epsilon-tantalum(III) nitride (P6̄2m); rSCAN; density of states within about 0.2 eV of the Fermi energy: 0.084 states/eV per atom
Cd₂SnSiN₄ (Pc); LAK; electron effective mass m*: 0.17 m_e